r2SCAN ΔSCF on r2SCAN+rVV10 geometries gives an O atom (bonded to H and C) of intact adsorbed acetylacetone (enol) on pristine p(2×2)-reconstructed Si(100) with buckled dimers (surface coverage 0.85 nm⁻²) (remark: at best metastable, as a reacted form is lower) an EB(O 1s) (adsorbate-free surface E_vac = 0, calibrated to one experimental line) of 537.04 eV.
LAK on r2SCAN geometries gives a Zn atom (bonded to 5 O at 1.94 to 2.33 Å) in amorphous InGaZnO4 (defect-free, quenched sample 1) (remark: such values missed their lab check; a learned potential made the glass) a C_Q(⁶⁷Zn) of -18.5 MHz.
harmonic transition-state theory on rev-vdW-DF2 gives NH3(a) + O(a) → NH2(a) + OH(a) on NbSi2(10-12) (Si-terminated) (remark: this method missed its lab check on barriers; the barrier may be too low, as DFT didn't follow the whole path) a log10 of the backward rate constant in site⁻¹ s⁻¹ at 300 °C and unit coverages of 6.1.
ωB97M-V//ωB97X-D3(BJ) gives the fragmentation of gas-phase W(CO)4(PH3)⁺ to PH3⁺ and neutral W(CO)4 (remark: not checked against measurements; far from the other functionals) a dissociation energy (T = 0 K) of 4.05 eV.